1. Ba2ZnAs2 (barium zinc arsenide) (Ibam), temperature: 300: Boltzmann equation in PET-MAD, on a structure that the potential relaxed and DFT didn't average lattice thermal conductivity at 300 K from the Boltzmann transport equation with a machine-learned potential 1.08 W/(m K), phonon thermal conductivity in the direction of highest conductivity at 300 K from Boltzmann transport calculations with an ML potential 1.46 W/(m K), lattice thermal conductivity along the least conductive direction at 300 K (BTE, machine-learned potential) 0.72 W/(m K), ratio of maximum to minimum directional lattice thermal conductivity at 300 K from the Boltzmann transport equation with a machine learning interatomic potential 2.03, directionally averaged lattice thermal conductivity κL of the isotopically pure crystal at 300 K from the phonon BTE with an ML potential 1.08 W/(m K), MLIP-BTE average phonon linewidth normalized by frequency at 300 K 3.1 %
2. TiIrSn (F-43m): DFT-r2SCAN V/N 20 A^3/atom
3. MgAl2S4 (magnesium aluminum sulfide) (I-42m): PBEsol, fully quasi-harmonic mean linear thermal expansion coefficient at 300 K (full QHA, PBEsol) 6.2 10⁻⁶/K
4. ScCrS3 (C2): DFT-r2SCAN maximum local magnetic moment 2.75 μB, saturation magnetic polarisation Js 0.00 T, FM stabilisation energy against the most favourable competing order -10.8 meV per magnetic atom
5. PbTiF6 (lead titanium fluoride) (F-43m): DFT-r2SCAN mass per unit volume 5.05 g/cm^3, ΔE vs. competing phases 93 meV per atom, atomization energy per atom 4.79 eV per atom
6. intermetallic Y2MgRu2 (Immm): DFT-r2SCAN avg. imaginary dielectric constant from band-to-band transitions (800–2500 nm) 32.2, average 700–1350 nm optical absorption per particle volume for a small spherical nanoparticle in water 5.1 μm² per μm³, average 400–700 nm optical absorption per particle volume for a small spherical nanoparticle in water 15.4 μm² per μm³
7. Ba3SnO (barium tin oxide) (Imma): r²SCAN+rVV10 total magnetic moment per atom 0.0 Bohr magnetons per atom
8. intermetallic NiZn (Cmmm): DFT-r2SCAN total magnetic moment per atom 0.0 Bohr magnetons per atom
9. Ca2AuPBr2 (P63/mmc): DFT-r2SCAN total magnetic moment per atom 0.0 Bohr magnetons per atom
10. NbOBr3 (Imm2): an independent-particle absorption spectrum (r²SCAN+D4, shifted to HSE06's gap) (remark: by direct transitions alone, 0.10 eV above the indirect gap) photon energy at which the absorption coefficient reaches 1 μm⁻¹ 2.85 eV
11. KAlBr4 (potassium aluminum bromide) (Pnna): DFT-r2SCAN formation energy from the elements -1.6 eV per atom
12. UFe2SiC (Cmcm), wavelength: 450, thickness: 10: PBEsol, for the best-conducting or the mean polarisation energy of the lowest-lying plasmon mode for the most conducting or the mean polarization 17.69 eV
13. KTlCl2 (potassium thallium chloride) (P4/mmm): optB86b-vdW mass per unit volume 4.12 g/cm^3, ΔE vs. competing phases 5 meV per atom
14. Ge2SeBr2 (Cm): r²SCAN+rVV10 V/N 27 A^3/atom
15. rhombohedral PbZrO3 (R3m): DFT-r2SCAN formation energy from the elements -2.7 eV per atom
16. Li6Si2O7 (P-421m): DFT-r2SCAN εs 8